{"compound": "sapphire (Al₂O₃)", "system": "Cl-vacancy pair (Cl_O–V_Al), lowest formation energy configuration for each q", "method": "HSE06", "remark": "the supercell may bias an open shell's anisotropy; not checked against measurements", "slope of the formation energy with tensile biaxial strain in the (001) plane (charge -1, Fermi level at the valence band top) [meV/%]": -275, "slope of the formation energy with tensile strain under uniaxial stress along [100] (charge -1, Fermi level at the valence band top, minimum over orientations) [meV/%]": -158, "slope of the formation energy with tensile strain under uniaxial stress along [100] (charge -1, Fermi level at the valence band top, maximum over orientations) [meV/%]": -33}
{"compound": "HfO2", "space_group": "Pca21", "system": "Sc on Hf's site next to Si on Hf's site, in its lowest form at each charge", "method": "r²SCAN", "remark": "the supercell may bias an open shell's anisotropy; not checked against measurements", "slope of the formation energy with tensile biaxial strain in the (001) plane (charge -2, Fermi level at the valence band top) [meV/%]": -88, "slope of the formation energy with tensile strain under uniaxial stress along [100] (charge -2, Fermi level at the valence band top) [meV/%]": 14}
{"compound": "alpha-quartz SiO2", "space_group": "P3221", "system": "C on O's site next to P on Si's site, in its lowest form at each charge", "method": "DD-r2SCAN", "remark": "the supercell may bias an open shell's anisotropy; not checked against measurements", "slope of the formation energy with tensile biaxial strain in the (001) plane (charge +1, Fermi level at the valence band top) [meV/%]": 10, "slope of the formation energy with tensile strain under uniaxial stress along [100] (charge +1, Fermi level at the valence band top, minimum over orientations) [meV/%]": -18, "slope of the formation energy with tensile strain under uniaxial stress along [100] (charge +1, Fermi level at the valence band top, maximum over orientations) [meV/%]": 27}
{"compound": "bixbyite Y₂O₃", "system": "Ca-Zr pair (Ca_Y–Zr_Y), lowest formation energy configuration for each q", "method": "HSEsol", "remark": "the supercell may bias an open shell's anisotropy; not checked against measurements", "slope of the formation energy with tensile biaxial strain in the (001) plane (charge +1, Fermi level at the valence band top, minimum over orientations) [meV/%]": 25, "slope of the formation energy with tensile biaxial strain in the (001) plane (charge +1, Fermi level at the valence band top, maximum over orientations) [meV/%]": 52, "slope of the formation energy with tensile strain under uniaxial stress along [110] (charge +1, Fermi level at the valence band top, minimum over orientations) [meV/%]": -1, "slope of the formation energy with tensile strain under uniaxial stress along [110] (charge +1, Fermi level at the valence band top, maximum over orientations) [meV/%]": 43}
{"compound": "B1 MgO", "system": "Ga-Ti pair (Ga_Mg–Ti_Mg), lowest formation energy configuration for each q", "method": "r²SCAN", "remark": "the supercell may bias an open shell's anisotropy; not checked against measurements", "slope of the formation energy with tensile biaxial strain in the (001) plane (charge +1, Fermi level at the valence band top, minimum over orientations) [meV/%]": -61, "slope of the formation energy with tensile biaxial strain in the (001) plane (charge +1, Fermi level at the valence band top, maximum over orientations) [meV/%]": -45, "slope of the formation energy with tensile strain under uniaxial stress along [110] (charge +1, Fermi level at the valence band top, minimum over orientations) [meV/%]": -43, "slope of the formation energy with tensile strain under uniaxial stress along [110] (charge +1, Fermi level at the valence band top, maximum over orientations) [meV/%]": -14}
{"compound": "HfZrO4", "space_group": "Pc", "system": "La on Hf's site next to Ti on Hf's site, an ordered alloy, in its lowest form at each charge", "method": "r²SCAN", "remark": "the pair may not be bound; the supercell may bias an open shell's anisotropy; not checked against measurements", "slope of the formation energy with tensile biaxial strain in the (001) plane (charge -2, Fermi level at the valence band top) [meV/%]": -226, "slope of the formation energy with tensile strain under uniaxial stress along [100] (charge -2, Fermi level at the valence band top) [meV/%]": -30}